Simulation summary

With HSE06-D3(BJ)//r2SCAN+rVV10, we obtain for the reaction O-AlH2(NEtMe2)* + NH3 → O-AlH(NH2)(NEtMe2)* + H2 (co-reactant's ligand exchange; following O-H* + AlH3(NEtMe2) → O-AlH2(NEtMe2)* + H2; the grafted Al is bonded to one O of the surface) on α-cristobalite SiO2(101) slab with 4.9 single Si–OH groups per square nanometer of surface (in-plane supercell area of 1.63 nm²) a vacuum-aligned lowest empty level of the slab after reaction and purge of any gaseous product of -0.65 eV.